DFT results

Task: estimate the r²SCAN+rVV10 with HSE06 band edges result for aluminum(111) (Fm-3m) on magnesium pyrovanadate (001) (P-1), coincidence cell 2 (remark: this method failed a lab check: a barrier's change between two metals on one substrate).
Answer: φBn 0.433 eV and φBp 3.79 eV